First-principles data

At the r2SCAN meta-GGA level, olivine-type beryllium aluminate shows a depth of the self-trapped hole's level of 2.49 eV and a hole self-trapping energy of 0.807 eV.